[DLPNO-CCSD(T)/CBS//B3LYP-D4 plus ωB97M-V/SMD solvation with no outer waters and a literature proton hydration energy] formation of the [Pt(OH)5(H2O)]⁻ anion by H⁺ release from aqueous [Pt(OH)4(H2O)2] (remark: the same calculation in ωB97M-V/SMD missed its lab check; the method's mean absolute error on like measurements is 4.4 log units): −log Ka at 25 °C = 5.7
[PBE0-D3(BJ)/SMD//B3LYP-D4 with no outer waters and a literature proton hydration energy] the aqueous equilibrium [Cd(H2O)7]²⁺ ⇌ [Cd(OH)(H2O)5]⁺ + H2O + H⁺ (remark: the same calculation in ωB97M-V/SMD missed its lab check; the method's mean absolute error on like measurements is 4.1 log units): −log Ka at 25 °C = 9.4
[PBE0-D3(BJ)/SMD//B3LYP-D4 with 12 explicit outer waters] aqueous speciation reaction [OsO4] + H2O = [OsO4(OH)]^- + H^+ (remark: the same calculation in ωB97M-V/SMD missed its lab check; the method's mean absolute error on like measurements is 2.2 log units; a relaxation didn't converge): −log Ka at 25 °C = 11.1
[r²SCAN-D4/SMD//B3LYP-D4 with 12 explicit outer waters] the aqueous equilibrium [Nb(C4H4O6)(OH)3(H2O)] ⇌ [NbO(C4H4O6)(OH)2]⁻ + H2O + H⁺, ligand, in any protonation state: L-tartrate (remark: the same calculation in ωB97M-V/SMD missed its lab check; the method's mean absolute error on like measurements is 2.6 log units): −log Ka at 25 °C = 3.2
[ωB97M-V/SMD//B3LYP-D4 with 12 explicit outer waters] formation of the [WO2(C2H3O2)(OH)2(H2O)]⁻ anion by H⁺ release from aqueous [WO2(C2H4O2)(OH)2(H2O)], ligand, in any protonation state: acetate (remark: this method missed its lab check; the method's mean absolute error on like measurements is 1.6 log units): −log Ka at 25 °C = 1.4, ΔrG⦵(25 °C) = 7.7 kJ/mol
[ωB97M-V/SMD//B3LYP-D4 with no outer waters and a literature proton hydration energy] the aqueous equilibrium [Co(C6H6O7)(H2O)3] ⇌ [Co(C6H5O7)(H2O)3]⁻ + H⁺, ligand, in any protonation state: citrate (remark: this method missed its lab check; the method's mean absolute error on like measurements is 4.1 log units): −log Ka at 25 °C = 2.6, ΔrG⦵(25 °C) = 15.1 kJ/mol
[ωB97M-V/SMD//B3LYP-D4 with 12 explicit outer waters] aqueous equilibrium [Bi(C3H4N2)(H2O)7]³⁺ ⇌ [Bi(C3H4N2)(OH)(H2O)4]²⁺ + 2 H2O + H⁺, ligand, in any protonation state: pyrazole (remark: this method missed its lab check; the method's mean absolute error on like measurements is 1.6 log units): −log Ka at 25 °C = 3.2, ΔrG⦵(25 °C) = 18.4 kJ/mol
[ωB97M-V/C-PCM//B3LYP-D4 with no outer waters and a literature proton hydration energy] the aqueous equilibrium [In(C6H5O7)(H2O)3] ⇌ [In(C6H5O7)(OH)(H2O)2]⁻ + H⁺, ligand, in any protonation state: citrate (remark: the same calculation in ωB97M-V/SMD missed its lab check): −log Ka at 25 °C = 1.6
[LC-ωPBE-D3(BJ)/SMD//B3LYP-D4 with no outer waters and a literature proton hydration energy] the aqueous equilibrium [MnCl(H2O)5]⁺ ⇌ [MnCl(OH)(H2O)4] + H⁺ (remark: the same calculation in ωB97M-V/SMD missed its lab check; the method's mean absolute error on like measurements is 4.1 log units; a structure keeps a stray imaginary mode): −log Ka at 25 °C = 16.2
[r²SCAN-D4/SMD//B3LYP-D4 with no outer waters and a literature proton hydration energy] acid ionization C5H10NO2⁺(aq) ⇌ H⁺(aq) + C5H9NO2(aq), ligand, in any protonation state: L-prolinate (remark: the same calculation in ωB97M-V/SMD missed its lab check; the method's mean absolute error on like measurements is 3.4 log units): −log Ka at 25 °C = 1.7
[ωB97M-V/C-PCM//B3LYP-D4 with no outer waters and a literature proton hydration energy] reaction [Ru(C4H4O6)(H2O)4]⁺ ⇌ [Ru(C4H3O6)(H2O)3] + H2O + H⁺ in aqueous solution, ligand, in any protonation state: L-tartrate (remark: the same calculation in ωB97M-V/SMD missed its lab check): −log Ka at 25 °C = -5.7
[ωB97M-V/C-PCM//B3LYP-D4 with no outer waters and a literature proton hydration energy] aqueous equilibrium N2H6²⁺ ⇌ N2H5⁺ + H⁺, ligand, in any protonation state: hydrazine (remark: the same calculation in ωB97M-V/SMD missed its lab check): −log Ka at 25 °C = -16.1